Computed values

formula & space group & case & functional & remark & result & lab value \\
\hline
Li1 Ni1 Sm4 & F-43m & - & r2SCAN meta-GGA & 4f moments left out & total magnetic moment per atom 0.00 μB per atom & - \\
Ba1 Nd5 Te8 & I-4 & - & r2SCAN+rVV10 & - & ΔHf -1.76 eV per atom & - \\
Cu5 La6 Sb8 & P2221 & (120) surface & r2SCAN meta-GGA & - & γ_surf 0.93 J/m^2 & - \\
Al1 Ga3 Ni3 Pt1 & R3 & (3-1-21) surface, treated as non-magnetic & r2SCAN meta-GGA & - & γ_surf 1.64 J/m^2 & - \\
Cs1 O3 Sn2 Tl1 & P213 & - & r2SCAN meta-GGA & - & ρ_calc 5.66 g cm⁻³; energy above the convex hull of competing phases 65 meV/atom; atomisation energy per atom 3.84 eV per atom & - \\
LiIn7V7O28(ClO4) & P1 & - & r2SCANh & - & total magnetic moment per atom 0.00 μB per atom & - \\
nitrate of potash & R-3c & - & r2SCAN+rVV10 & - & ΔHf -1.07 eV per atom & KNO3 (niter, Pnma): formation enthalpy = -117.76 kcal/mol (298 K) \\
germanium & - & - & HSE06 hybrid DFT & - & theoretical band gap 0.80 eV & - \\
As3 Li3 Sn1 Th1 & R-3m & - & HSEsol & - & volume per atom 21.4 Å^3/atom & - \\
CsCdAs & P4/nmm & - & a fit to the RPA's screening (on r2SCAN's bands) & - & inverse screening length 1.17 Å⁻¹ & - \\
Br4 Nb3 Te2 & P-1 & (01-1) surface & r2SCAN+D4 & - & γ_surf 0.21 J/m^2 & - \\
Cr1 Cs1 Te1 & P4/nmm & - & r2SCAN+rVV10 & - & ρ_calc 5.20 g cm⁻³; energy above the convex hull of competing phases 147 meV/atom; atomisation energy per atom 2.97 eV per atom & - \\